| Crystal | System | Functional | Remark | Result |
|---|---|---|---|---|
| bare β-Si3N4(0001) | surface Si atom (bonded to H and 3 N; 0.2 Å below the adsorbate-free surface's top heavy atom) beside reacted H2 (split into H (on N) and H (on Si)), coverage 0.67 per nm² | HSE06 ΔSCF on r2SCAN+rVV10 geometries | its lab check passed, but had no case like this; the surface is metastable, as it has a lower form; other products may be lower | core-level Si 2p3/2 binding energy (from the vacuum level of the adsorbate-free surface, calibrated to one measured line) 106.07 eV; core-level Si 2p3/2 binding-energy shift (relative to the substrate's own line) -0.74 eV |
| 0.25 ML O(hcp)/Ru(0001)-(2×2) | Si atom (bonded to 2 H and 2 N) of intact adsorbed SiH2(NHtBu)2, adsorption density 0.57 nm⁻² | RPBE ΔSCF on r2SCAN+rVV10 geometries | its lab check passed, but had no case like this; at best metastable, as a reacted form is lower | core-level Si 2p3/2 binding energy (from the Fermi level, calibrated to one measured line) 100.75 eV |